formula; symmetry; case; method; remark; unit-cell edge length a [Å]; lattice constant b [Å]; unit-cell parameter c [Å]; mass per unit volume [g cm⁻³]; average nearest-neighbor distance [Å]; shortest V–neighbor distance in the first coordination shell [Å]
VSnS4; P2/m; +1.5% biaxial strain in the (100) plane; PBE+D3(BJ); not the ground state; 5.341; 3.489; 6.369; 4.168; 2.419; 2.377